Computed values

According to rev-vdW-DF2//r2SCAN+rVV10, the reaction MoOF3* + H2 → MoHOF2* + HF on β-Si3N4(0001) with 6.0 OH and 6.0 NH per nm², carrying the product of O-H* + MoOF4 → O-MoOF3* + HF (1.50 nm² cell) (remark: not checked against measurements; the precursor's own reaction is doubtful; the slab has a lower form) has a surface reaction barrier starting from the adsorbed state of 1.53 eV, a saddle-point energy relative to the isolated reactants of 1.44 eV, a reaction energy before product desorption, relative to the separated reactants of 0.81 eV, an overall energy change of reaction from isolated reactants to isolated products of 1.41 eV, an annealed-surface reaction energy, separated reactants to separated products of 1.37 eV and a by-product desorption energy of 0.60 eV. According to ωB97M-V//r2SCAN+rVV10 with a CCSD(T) cluster correction, the etch step (*O)2(*SiH)SiF + HF(g) → (*O)2SiF2 + *SiH2 (HF breaking the Si-Si dimer bond; O inserted in two of its back bonds) on (2×1)-reconstructed Si(100) carrying one H on every dimer atom (1.18 nm² cell) (remark: r2SCAN+rVV10 missed its lab check on barriers) has an E(TS) − E(adsorbed state) of 1.90 eV, a ΔETS (relative to the separated reactants) of 1.65 eV and a reverse activation energy of 3.67 eV. At the HSE06-D3(BJ)//r2SCAN+rVV10 with a ωB97M-V cluster correction level, the reaction B2H6(g) → BH3* + BH3(g) (dissociative adsorption; one BH3 stays on the Ge atom) at the two atoms of one dimer (bare Ge and bare Si) on otherwise H-covered Ge(001)-2×1 (2.56 nm² cell) (remark: r2SCAN+rVV10 missed its lab check on barriers; the products lie above the transition state; the saddle covers only part of the step) shows a barrier height referenced to the adsorbed state of 0.40 eV, an energy of the transition state above the separated reactants of 0.07 eV and a maximum uphill energy along the full pathway through desorption, from any state to any later one of 0.49 eV. At the RPBE//r2SCAN+rVV10 level, the reaction O-Hf(NEtMe)3* + tBuOH → O-Hf(NEtMe)2(OtBu)* + HNEtMe (co-reactant's ligand exchange; following O-H* + Hf(NEtMe)4 → O-Hf(NEtMe)3* + HNEtMe; the grafted Hf is bonded to one O and one OH of the surface) on α-cristobalite SiO2(101) terminated by 4.9 non-geminal single silanol groups per nm² (1.63 nm² cell) (remark: r2SCAN+rVV10 missed its lab check on barriers; a higher saddle may lie on the way; a lower path may exist) shows a barrier height referenced to the adsorbed state of 0.72 eV, an energy of the transition state above the separated reactants of 0.66 eV, an energy barrier of the reverse surface reaction, from adsorbed products of 0.92 eV and a maximum uphill energy along the full pathway through desorption, from any state to any later one of 0.72 eV. At the HSE06-D3(BJ)//r2SCAN+rVV10 level, the reaction O-H* + WF6 → O-WF5* + HF (first ligand exchange) on hydroxylated α-Al2O3(0001), with 15.3 bridging OH per nm² (1.37 nm² cell) (remark: r2SCAN+rVV10 missed its lab check on barriers) shows an energy barrier measured from an intermediate of 0.35 eV, an energy of the transition state above the separated reactants of -0.62 eV, a backward barrier from an intermediate of 0.78 eV and a maximum uphill energy along the full pathway through desorption, from any state to any later one of 0.68 eV. According to ωB97M-V//r2SCAN+rVV10, the reaction O-H* + HfCp2Me2 → O-Hf(C5H5)Me2* + CpH (HfCp2Me2 = bis(cyclopentadienyl)dimethylhafnium) on amorphous Ta2O5 surface bearing 4.7 OH groups per nm² (1.27 nm² cell) (remark: r2SCAN+rVV10 missed its lab check on barriers; one patch of a glass that a learned potential made; the slab has a lower form) has a surface reaction barrier starting from the adsorbed state of 1.59 eV and a saddle-point energy relative to the isolated reactants of 0.12 eV. At the optB88-vdW//r2SCAN+rVV10 level, the reaction O-H* + Ru(cymene)(chd) → O-Ru(chd)(cymene·H)* (Ru(cymene)(chd) = (1,3-cyclohexadiene)(p-cymene)ruthenium) on amorphous HfO2 surface bearing 6.7 OH groups per nm² (1.19 nm² cell) (remark: r2SCAN+rVV10 missed its lab check on barriers; a lower path may exist; one patch of a glass that a learned potential made) shows a surface reaction barrier starting from the adsorbed state of 1.53 eV and a saddle-point energy relative to the isolated reactants of -0.07 eV. According to rev-vdW-DF2//r2SCAN+rVV10, the reaction Si2H6(g) → SiH3* + SiH3* (dissociative adsorption) at the two atoms of one dimer (bare Si and bare Si) on otherwise hydrogen-terminated silicon (001)-(2×1) with one antimony atom just below the adsorption site (2.36 nm² cell) (remark: r2SCAN+rVV10 missed its lab check on barriers; a lower path may exist) has a barrier height referenced to the adsorbed state of 1.32 eV, an energy of the transition state above the separated reactants of 0.89 eV, a reverse activation energy of 2.54 eV and a ΔE‡_overall, largest rise from any state to a subsequent one of 1.32 eV. According to RPBE//r2SCAN+rVV10, the reaction SiHCl3(g) + H* → SiHCl2* + HCl(g) (exchange with a surface group; the two bonds swap partners) at a surface Ge atom on H-terminated Ge(110) (1.36 nm² cell) (remark: not checked against measurements) has a barrier height referenced to the adsorbed state of 2.48 eV, an energy of the transition state above the separated reactants of 2.63 eV, an energy barrier of the reverse surface reaction, from adsorbed products of 1.68 eV and a maximum uphill energy along the full pathway through desorption, from any state to any later one of 2.63 eV.